{"compound": "GaP (gallium phosphide)", "system": "V(Ga)–Si(Ga) pair, charge 0, spin 1, about Cs symmetry, nucleus: P with 1 Si at 2.23 Å and 2 Ga at 2.38 Å, 3.69 Å from the atom with the most spin", "method": "HSE06", "remark": "rough, as it's sensitive to the k-mesh; the isotropic part lacks core polarization", "isotropic ³¹P hyperfine coupling a [MHz]": 48.9, "axial ³¹P hyperfine coupling b (A∥ = a + 2b) [MHz]": 9.10}
{"compound": "InP (indium phosphide)", "system": "P(In)–N(P) pair, charge +1, spin 1/2, about C3v symmetry, nucleus: P with 1 P at 2.26 Å and 3 In at 2.61 to 2.65 Å, 4.57 Å from the atom with the most spin, mean of 3 alike", "method": "DD-PBE0 on HSE06 geometries", "remark": "this charge is never the stable one; the isotropic part lacks core polarization", "isotropic ³¹P hyperfine coupling a [MHz]": 6.59, "axial ³¹P hyperfine coupling b (A∥ = a + 2b) [MHz]": 5.16}